Simulation summary

When a 2D slab of TiHf2Se2Te4 (No. 12) (1 layer) is calculated with vdW-DF3-opt2, the work function Φ is 5.08 eV.